polar orthorhombic HfO2 (space group Pca2_1) with 6.25% of the cations replaced by Si and 6.25% by Ti, zero external stress, one Hf28Si2Ti2O64 SQS supercell, one domain, index 1 for the long axis and 3 for the polar axis, pointing along P relative to fluorite
functional: LDA
remark: not checked against measurements; the polar phase is strongly distorted
elastic constant C44: 74 GPa
elastic constant C55: 36 GPa
elastic constant C66: 93 GPa

SiF3N(CH3)2* fragmentation step giving N(CH3)2* + SiF3* on a CoSi2(110) slab with an Co/Si mixed termination
functional: rev-vdW-DF2
remark: this method missed its lab check; a lower path, on which other bonds change too, may exist
activation barrier from the adsorbed reactant: 0.67 eV
energy of the transition state relative to the gas-phase reactant: 0.09 eV

aqueous cleavage of the Si-O bond of Si(OH)3-OAs(OH)2 (a cluster model of arsenic-doped oxide) by water (helped by NH3), explicit solvation by 3 further H2O, 1 mol dm⁻³ etchant, associative mechanism as an alternative to the lowest route found
functional: ωB97M-V/C-PCM//B3LYP-D4
remark: this method missed its lab check
Gibbs energy barrier at 25 °C (largest rise from the reactants or any minimum reached first): 59.4 kJ/mol

F-terminated Si(111) (one F per top Si atom) with 3.5 F per nm² additionally adsorbed, removal of one surface atom as SiF3(g), surface area of 1.15 nm² per cell
functional: RPBE//r2SCAN+rVV10
remark: not checked against measurements; a rebuilt layer, which a real surface needn't reach; an upper bound
removal energy (at the easiest site found, with any ligands taken from the surface): 2.54 eV

bare Cu(100) slab, C atom (in CO; bonded to O, and to 4 Cu of the surface) of the adsorbed product of the step CoCp(CO)2 → Co(C5H5)(CO)* + CO*, areal coverage of 0.99 per square nanometer
functional: r2SCAN+rVV10
remark: the product may have lower forms
bond length C-O: 1.18 Å
shortest bond length C-Cu (to the surface): 1.97 Å
longest bond length C-Cu (to the surface): 2.45 Å
height above the adsorbate-free surface's top heavy atom: 1.3 Å

GaN(0001), with NH2 on three in four of the top Ga atoms and NH3 on the rest, after adsorbing 5.7 HF per nm², reaction HF(g) → HF(surface, split or whole), 1.05 nm² cell
functional: rev-vdW-DF2//r2SCAN+rVV10
remark: not checked against measurements; the polar slab has an unscreened field
mean reaction energy (from zero up to this coverage): -1.34 eV
mean reaction energy (from 3.8 per nm² up to this coverage): -1.30 eV

amorphous In-Ga-O with In:Ga = 2:1, H atom (of a hydroxyl; nearest O at 0.968 and 2.08 Å; its O has In at 2.15 Å (which has 5 O), In at 2.38 Å (4 O)) at interstitial H (charge -1; as a hydroxyl; nearest metals In at 2.8 Å, In at 2.8 Å, In at 3.0 Å, In at 3.0 Å and In at 3.2 Å)
functional: LAK on r2SCAN geometries
remark: such values missed their lab check, which had only other elements; a learned potential made the glass; metals trap two of the electrons, and in HSE06 such forms are almost never as stable as charge +1; includes a lasting rearrangement of the glass
quadrupole coupling C_Q of ²H: 0.293 MHz
field-gradient asymmetry η: 0.07

α-cristobalite SiO2(101) with 4.9 OCH3 per nm², surface O atom (bonded to H and Si; donating an H bond to S; 1.3 Å below the adsorbate-free surface's top heavy atom) beside reacted EtSH (split into C3H8S (with CH3 from the slab, with no bond to the surface) and H (on O)), coverage 0.61 per nm²
functional: HSE06 ΔSCF on r2SCAN+rVV10 geometries
remark: its lab check passed, but had no case like this; other products may be lower
core-level O 1s binding energy (from the vacuum level of the adsorbate-free surface, calibrated to one measured line): 536.50 eV
core-level O 1s binding-energy shift (relative to the substrate's own line): -0.30 eV

(111) surface of iridium with 25% of its fcc hollows occupied by oxygen in a 2×2 superstructure, N atom (bonded to H, and to 3 Ir of the surface) of intact adsorbed NH, areal coverage of 0.98 per square nanometer
functional: RPBE ΔSCF on r2SCAN+rVV10 geometries
core-level N 1s binding energy (from the Fermi level, calibrated to one measured line): 398.14 eV

amorphous Ga-Zn-O with Ga:Zn = 2:1, O atom (neighbours Ga at 1.81 Å (which has 4 O), Ga at 1.92 Å (4 O), Zn at 2.05 Å (3 O); 2.45 Å from the defect) at interstitial H (charge -1; as H on metal; nearest metals Zn at 1.6 Å, Ga at 1.9 Å, Ga at 2.9 Å, Ga at 2.9 Å and Ga at 3.0 Å)
functional: LAK ΔSCF on r2SCAN geometries
remark: not checked against measurements; a learned potential made the glass; usually not the lowest form at this charge; without the cell's charged background, about 0.2 eV higher per unit of positive charge
core-level O 1s binding-energy shift (relative to its element's mean in the defect-free film): -0.84 eV

monoclinic HfO2 (-111) twin boundary, Si on Hf site, substituting for Hf 0.6 Å from the boundary plane, charge state 0, 1 solute per 1.32 nm²
functional: r²SCAN
remark: not checked against measurements
segregation energy from a substitutional site in bulk HfO2 (negative if bound): -0.47 eV

reaction cyclo[CH(Si)CHCHCHCH]* → (Cp)* + Si* on Ni/Si-terminated NiSi(010) (axes b < a < c)
functional: r2SCAN+rVV10//rev-vdW-DF2
remark: the same calculation in rev-vdW-DF2 missed its lab check
activation barrier from the adsorbed reactant: 0.60 eV